ordered Hf0.5Zr0.5Se2 in C2/m, no. 12, two-dimensional crystal, 2 layers by GLLB-SC (remark: doubtful) → CBM effective mass 0.36 m0
ScGaO3 in R32 by revPBE → CBM effective mass 0.42 m0